Simulation summary

Formula  System  Method  Result
non-polar orthorhombic HfO₂ (space group Pbcn) co-doped with 6.25 cat.% Sc and 6.25 cat.% V  0 GPa, Hf₂₈Sc₂V₂O₆₄ quasirandom supercell, single configuration  r2SCAN+rVV10  volume per cation 35.87 Å³
baddeleyite (ZrO₂)  (Nb_{Zr} + Ge_{Zr}) complex, charge -2, spin 1/2, about C1 symmetry, nucleus: O with 1 Nb at 2.02 Å and 2 Zr at 2.11 to 2.16 Å, 2.02 Å from the atom with the most spin  hybrid DFT (HSE06)  ¹⁷O Fermi contact term 3.39 MHz; anisotropic ¹⁷O hyperfine coupling constant b (A∥ = a + 2b) -3.98 MHz; atomic spin population (Voronoi partitioning) 0.032 electrons; p-orbital spin population in the atom's PAW sphere 0.004 electrons